DFT results

| Compound | System | Functional | Remark | Minimum segregation energy over all sites, relative to a substitutional site in bulk NiSi (negative if bound) [eV] |
|---|---|---|---|---|
| Al replacing Ni at the (110) twin boundary in NiSi with the MnP structure | one solute per 0.68 nm² of boundary area | r2SCAN meta-GGA | not checked against measurements | -0.66 |